Q: What does rVV10 give for Hf2TaSnS8 (P3m1)?
A: The formation energy is -1.23 eV/atom.